| Formula | System | Method | Nearest Si neighbour distance from the Sn solute [Å] | Nearest W neighbour distance from the Sn solute [Å] | Q$_{Bader}$(Sn solute) [e] | Site volume of the Sn solute from Voronoi tessellation [Å3] |
|---|---|---|---|---|---|---|
| Sn substituting on the W site at the (211) twin interface in C11b-type WSi$_{2}$ | solute at its minimum-energy site, area per solute 0.85 nm² | DFT-r2SCAN | 2.64 | 2.91 | 0.42 | 17.2 |